DFT results

## famatinite-type Cu₃AsSe₄, Ge_{Cu} (site 2 of 2), 1 of 12 replaced
optPBE-vdW results
energy of substitution: 0.49 eV

## tetragonal CuHg₂AlS₄ (space group I4̄, #82), In_{Hg} (site 2 of 2), 1 of 10 replaced
r2SCAN results
theoretical largest gap near EF: 0.460 eV
theoretical HOMO-LUMO energy gap ΔEHL: 0.000 eV

## LuPtSn (space group P-62m)
HSE06 results
theoretical bandgap: 0.00 eV

## K2CdSn (space group Cmcm), neutral Sn-on-Cd antisite, 32-atom cell, from the pure elements
r²SCAN+D3(BJ) results
ΔEf: 0.46 eV

## trigonal CdHgS₂ (space group P3m1, #156), Bi_{S} (next to 4 Cd), 1 of 16 replaced
TM results
remark: doubtful: the moment doesn't fit the electron count, so bands are partly filled on this k-mesh
net spin magnetization integrated over the cell: 0.679 Bohr magnetons
highest spin magnetic moment among all atomic sites: 0.214 Bohr magnetons

## orthorhombic La₂Ru₅Si₄ (space group Fmmm, #69)
r2SCAN results
average DOS within approximately ±0.4 eV of the Fermi level: 0.307 states/eV per atom

## tetragonal Hf₄FeSi (space group P4/mcc, #124), (1 1 0) facet, 9.0 Å thin film
HSE06 results
remark: doubtful: it includes the strain energy of another functional's geometry
surface formation energy: 1.83 J m-2

## trigonal Ni₆AuAg₃In₂ (space group P3m1, #156), Va_{Ni}× (next to 2 Ag, 1 Au, 3 In and 4 Ni), periodic cell with 36 atoms
HISS results
average DOS within approximately ±0.4 eV of the Fermi level: 0.404 states/eV per atom

## monoclinic CuSnSbSe₃ (space group P2₁/m, #11), (0 1 0) facet, 8.0 Å thin film
SCAN+rVV10 results
ionization potential (IP): 5.04 eV

## tetragonal Zn₂PBr (space group I4̄2d, #122), Si_{P}, 1 of 10 replaced
PBEsol results
net spin magnetization integrated over the cell: 1 Bohr magnetons
highest spin magnetic moment among all atomic sites: 0.190 Bohr magnetons

## Mg4Pt2PdAg (space group R-3m), (11-20) surface, 4.5 Å film
PBEsol results
workfunction: 3.83 eV

## CuHg2GaTe4 (space group I-42m)
r2SCAN results
heat of formation: -0.26 eV atom⁻¹

## hexagonal In₂AlN₃ (space group P6₃mc, #186), Ge_{Al}, 1 of 8 replaced
r2SCAN results
remark: doubtful
energy of substitution: 3.21 eV

## monoclinic In₄Se₃S (space group Pm, #6), isolated sheet, thickness 1 layer
G0W0+BSE results
lowest direct exciton binding energy: 0.548 eV

## tetragonal Fe₅AlSi₄ (space group P4/mmm, #123), (1 0 1) facet, 10.8 Å thin film
BEEF-vdW results
remark: doubtful: it includes the strain energy of another functional's geometry
surface formation energy: 2.87 J m-2

## trigonal HfTi₃Al₂ (space group P3̄m1, #164), Ta_{Hf}, 1 of 6 replaced
LDA results
average DOS within approximately ±0.4 eV of the Fermi level: 1.000 states/eV per atom

## hexagonal Hf₅In (space group P6̄2m, #189), (101̄0) facet, 4.7 Å thin film
HSE06 results
average DOS within approximately ±0.2 eV of the Fermi level: 1.421 states/eV per atom

## tetragonal ZnAs₂ (zinc diarsenide) (space group P4₃2₁2, #96), (0 0 1) facet, 19.3 Å thin film
PBEsol results
ionization potential (IP): 4.70 eV

## YAlSi2 (space group P-3m1)
MS1 results
remark: doubtful: it includes the strain energy of another functional's geometry
heat of formation: -0.39 eV atom⁻¹

## tetragonal ZrPdIn₂ (space group P4/mmm, #123), Sn_{In}, 1 of 16 replaced
PBEsol results
average DOS within approximately ±0.4 eV of the Fermi level: 0.429 states/eV per atom

## keithconnite (Pd₂₀Te₇), Cl_{Te} (12-fold site), 1 of 14 replaced
PET-OMat-S (machine-learned potential) results
energy of substitution: 1.41 eV

## ThSi2-type YSi2 (space group I41/amd), Lu substituting for Y, 1 in 10
HSE06 results
remark: doubtful: it includes the strain energy of another functional's geometry
energy of substitution: 0.36 eV

## hexagonal Y₃Ni₂Ag₃ (space group P6̄2m, #189)
TM results
average DOS within approximately ±0.4 eV of the Fermi level: 0.648 states/eV per atom

## monoclinic Ta₅Ti₃C₈ (space group C2/m, #12), Va_{C}× (site 3 of 3), 32 atoms per supercell, pure elements as reference
r2SCAN results
ΔEf: 0.92 eV

## FrK2As (space group Fm-3m), Si substituting for As, 1 in 8
PBEsol results
energy of substitution: 2.46 eV

## cubic LaScGa₂ (space group Fm3̄m, #225)
PBEsol results
bulk modulus B: 70 GPa

## monoclinic Ca₂Pd₃RhGe₂P₂ (space group C2, #5)
r2SCAN results
crystallographic density Dx: 6.753 g/cc
⟨dNN⟩: 2.543 Å
cell length a: 5.884 Å
b: 9.992 Å
length of lattice vector c: 5.935 Å
interaxial angle β in the conventional cell: 90.09 degrees

## orthorhombic RuRh₅Al₆ (space group Immm, #71), Sn_{Al} (next to 6 Rh and 2 Ru), 1 of 12 replaced
rev-vdW-DF2 results
remark: doubtful
average DOS within approximately ±0.4 eV of the Fermi level: 0.276 states/eV per atom

## orthorhombic P (elemental phosphorus) (space group Amm2, #38), Cuᵢ×, 24 atoms per supercell, pure elements as reference
MACE-MPA-0+D3(BJ) (machine-learned potential) results
ΔEf: -0.37 eV

## InBiS2 (space group C2/m), (010) surface, 7.4 Å film
r2SCAN results
surface formation energy: 0.31 J m-2

## trigonal Ir₂CoAl (space group P3m1, #156)
r2SCAN results
remark: doubtful; without LO-TO splitting
top zone-centre optical mode: 370 cm^-1

## Tl2TiFCl4 (space group P4/mmm)
PBE0 results
remark: doubtful
theoretical largest gap near EF: 3.002 eV